First-principles data

Mn3GaC in Pm-3m, no. 221
functional: r²SCAN
EFG V_zz (Mn): -11.9 ×10²¹ V/m²
manganese electric field gradient (EFG) asymmetry parameter: 0.00
magnitude of the Mn quadrupole coupling constant: 94.7 MHz
highest ν_NQR(Mn): 28.4 MHz
EFG V_zz (Ga): 1.44 ×10²¹ V/m²
gallium electric field gradient (EFG) asymmetry parameter: 0.00

Pt3ZnSi5 in C2/c, no. 15
functional: r²SCAN
EFG V_zz (Zn): 0.71 ×10²¹ V/m²
zinc electric field gradient (EFG) asymmetry parameter: 0.48
magnitude of the Zn quadrupole coupling constant: 2.11 MHz
highest ν_NQR(Zn): 0.606 MHz

YAg2Te3 in C2/m
functional: r2SCAN+rVV10
EFG V_zz (Y): -2.51 ×10²¹ V/m²
yttrium electric field gradient (EFG) asymmetry parameter: 0.39

Pd6GaAs in P4/mmm, no. 123
functional: r²SCAN
EFG V_zz (Ga): 0.20 ×10²¹ V/m²
gallium electric field gradient (EFG) asymmetry parameter: 0.00
magnitude of the Ga quadrupole coupling constant: 0.832 MHz
highest ν_NQR(Ga): 0.416 MHz
EFG V_zz (As): 0.57 ×10²¹ V/m²
arsenic electric field gradient (EFG) asymmetry parameter: 0.00

WOF3 in P2_12_12_1, no. 19
functional: r2SCAN+U
EFG V_zz (W): -24.3 ×10²¹ V/m²
tungsten electric field gradient (EFG) asymmetry parameter: 0.13
EFG V_zz (O): 3.40 ×10²¹ V/m²
oxygen electric field gradient (EFG) asymmetry parameter: 0.24
magnitude of the O quadrupole coupling constant: 2.10 MHz
highest ν_NQR(O): 0.624 MHz

IrZn2Ga in P6_3/mmc, no. 194
functional: r²SCAN
EFG V_zz (Zn): -4.18 ×10²¹ V/m²
zinc electric field gradient (EFG) asymmetry parameter: 0.00
magnitude of the Zn quadrupole coupling constant: 12.3 MHz
highest ν_NQR(Zn): 3.70 MHz
EFG V_zz (Ga): 17.5 ×10²¹ V/m²
gallium electric field gradient (EFG) asymmetry parameter: 0.00

MnNi4 in I4/m, no. 87
functional: r²SCAN
EFG V_zz (Mn): 0.37 ×10²¹ V/m²
manganese electric field gradient (EFG) asymmetry parameter: 0.00
magnitude of the Mn quadrupole coupling constant: 2.93 MHz
highest ν_NQR(Mn): 0.880 MHz
EFG V_zz (Ni): -2.41 ×10²¹ V/m²
nickel electric field gradient (EFG) asymmetry parameter: 0.17

Sr2RhPdBi4 in Amm2, no. 38
functional: r2SCAN+rVV10
EFG V_zz (Rh): -1.20 ×10²¹ V/m²
rhodium electric field gradient (EFG) asymmetry parameter: 0.15
EFG V_zz (Pd): 2.18 ×10²¹ V/m²
palladium electric field gradient (EFG) asymmetry parameter: 0.96
magnitude of the Pd quadrupole coupling constant: 34.8 MHz
highest ν_NQR(Pd): 9.26 MHz

Sc5Te in Cm
functional: r²SCAN
EFG V_zz (Te): -19.4 ×10²¹ V/m²
tellurium electric field gradient (EFG) asymmetry parameter: 0.28

RbPaSe2S in P4/mmm
functional: r2SCAN+rVV10
EFG V_zz (Rb): -0.35 ×10²¹ V/m²
rubidium electric field gradient (EFG) asymmetry parameter: 0.00
magnitude of the Rb quadrupole coupling constant: 1.14 MHz
highest ν_NQR(Rb): 0.569 MHz
EFG V_zz (Pa): -11.7 ×10²¹ V/m²
protactinium electric field gradient (EFG) asymmetry parameter: 0.00

HgCd7Te8 in F-43m, no. 216
functional: r2SCAN+rVV10
EFG V_zz (Hg): 0.00 ×10²¹ V/m²

Sc2PdO in C2/m
functional: r²SCAN
EFG V_zz (O): 1.62 ×10²¹ V/m²
oxygen electric field gradient (EFG) asymmetry parameter: 0.25
magnitude of the O quadrupole coupling constant: 1.00 MHz
highest ν_NQR(O): 0.297 MHz

PuHSe in P-6m2, no. 187
functional: r²SCAN
EFG V_zz (H): -0.50 ×10²¹ V/m²
hydrogen electric field gradient (EFG) asymmetry parameter: 0.06
magnitude of the H quadrupole coupling constant: 0.034 MHz
highest ν_NQR(H): 0.026 MHz
EFG V_zz (Se): 4.65 ×10²¹ V/m²
selenium electric field gradient (EFG) asymmetry parameter: 0.02

Ba2La2Se5 in Cmce, no. 64
functional: r2SCAN+rVV10
EFG V_zz (Ba): -9.29 ×10²¹ V/m²
barium electric field gradient (EFG) asymmetry parameter: 0.96
magnitude of the Ba quadrupole coupling constant: 53.0 MHz
highest ν_NQR(Ba): 30.3 MHz
EFG V_zz (La): 1.57 ×10²¹ V/m²
lanthanum electric field gradient (EFG) asymmetry parameter: 0.50

YZrAs in P4/nmm
functional: r²SCAN
EFG V_zz (As): 0.18 ×10²¹ V/m²
arsenic electric field gradient (EFG) asymmetry parameter: 0.00
magnitude of the As quadrupole coupling constant: 1.34 MHz
highest ν_NQR(As): 0.668 MHz

Cs2PuI4Br2 in C2/m
functional: r2SCAN+U
EFG V_zz (Cs): -1.35 ×10²¹ V/m²
cesium electric field gradient (EFG) asymmetry parameter: 0.28
magnitude of the Cs quadrupole coupling constant: 0.112 MHz
highest ν_NQR(Cs): 0.024 MHz
EFG V_zz (I): 19.9 ×10²¹ V/m²
iodine electric field gradient (EFG) asymmetry parameter: 0.24

Co4Si in I4/m, no. 87
functional: r²SCAN
EFG V_zz (Co): 1.11 ×10²¹ V/m²
cobalt electric field gradient (EFG) asymmetry parameter: 0.28
magnitude of the Co quadrupole coupling constant: 11.3 MHz
highest ν_NQR(Co): 2.40 MHz
EFG V_zz (Si): 0.49 ×10²¹ V/m²
silicon electric field gradient (EFG) asymmetry parameter: 0.00

PaP2O6F2 in P-3m1, no. 164
functional: r2SCAN+rVV10
EFG V_zz (F): 17.3 ×10²¹ V/m²
fluorine electric field gradient (EFG) asymmetry parameter: 0.00

Ca2Rh3PtSi4 in P-4m2
functional: r²SCAN
EFG V_zz (Ca): 1.30 ×10²¹ V/m²
calcium electric field gradient (EFG) asymmetry parameter: 0.05
magnitude of the Ca quadrupole coupling constant: 1.28 MHz
highest ν_NQR(Ca): 0.275 MHz

Hf3CoAl3Si2 in P-62m, no. 189
functional: r²SCAN
EFG V_zz (Hf): -6.45 ×10²¹ V/m²
hafnium electric field gradient (EFG) asymmetry parameter: 0.20
magnitude of the Hf quadrupole coupling constant: 526 MHz
highest ν_NQR(Hf): 112 MHz
EFG V_zz (Co): -0.87 ×10²¹ V/m²
cobalt electric field gradient (EFG) asymmetry parameter: 0.00

LiPaSnS4 in Imma, no. 74
functional: r2SCAN+rVV10
EFG V_zz (Li): 0.045 ×10²¹ V/m²
lithium electric field gradient (EFG) asymmetry parameter: 0.01
magnitude of the Li quadrupole coupling constant: 0.043 MHz
highest ν_NQR(Li): 0.022 MHz
EFG V_zz (Sn): 2.00 ×10²¹ V/m²
tin electric field gradient (EFG) asymmetry parameter: 0.11

C11H15Cl2NO2 in P21
functional: r2SCAN+rVV10
EFG V_zz (N): 2.07 ×10²¹ V/m²
nitrogen electric field gradient (EFG) asymmetry parameter: 0.44
magnitude of the N quadrupole coupling constant: 1.02 MHz
highest ν_NQR(N): 0.878 MHz

Sc5Ni2 in C2/c, no. 15
functional: r²SCAN
EFG V_zz (Ni): 6.89 ×10²¹ V/m²
nickel electric field gradient (EFG) asymmetry parameter: 0.79
magnitude of the Ni quadrupole coupling constant: 27.0 MHz
highest ν_NQR(Ni): 14.8 MHz

YSbAt6 in C2, no. 5
functional: r2SCAN+rVV10
EFG V_zz (Y): -0.26 ×10²¹ V/m²
yttrium electric field gradient (EFG) asymmetry parameter: 0.97
EFG V_zz (Sb): -1.50 ×10²¹ V/m²
antimony electric field gradient (EFG) asymmetry parameter: 0.33
magnitude of the Sb quadrupole coupling constant: 19.7 MHz
highest ν_NQR(Sb): 5.78 MHz